First-principles data

| Crystal | Space group | Case | Functional | Remark | Result |
|---|---|---|---|---|---|
| 4H-SiC | P63mc | substitutional Bi impurity at the Si site (BiSi), 4H polytype, hexagonal (h) Si site, charge +1, no free-carrier scattering, averaged over directions | HSE06 (partly with r2SCAN force constants) + T-matrix and Boltzmann transport | the same calculation in r2SCAN missed its lab check on dopants that give free carriers; the defect's scattering is probably a little low; from a small supercell, whose images affect the defect strongly | phononic thermal conductivity at 300 K with 1 × 10¹⁷ defects per cubic centimeter 463 W/(m K); phononic thermal conductivity at 300 K with 1 × 10¹⁸ defects per cubic centimeter 418 W/(m K); κ_ph (T = 300 K, n_def = 1 × 10¹⁹ cm⁻³) 306 W/(m K); k_ph (300 K, defect conc. 1e20 cm⁻³) 139 W/(m K) |
| cubic In2O3 | - | substitutional As impurity at the O site (AsO), charge +1, As relaxed off the site, no free-carrier scattering, 1e20 defects/cm³ | r2SCAN + T-matrix and Boltzmann transport | this method missed its lab check on dopants that give free carriers; the defect's scattering is probably a little low | lattice thermal conductivity at 300 K with a boundary scattering length of 20 nm 3.10 W/(m K); lattice thermal conductivity at 300 K with a boundary scattering length of 100 nm 4.63 W/(m K); lattice thermal conductivity at 300 K with a boundary scattering length of 1000 nm 7.46 W/(m K) |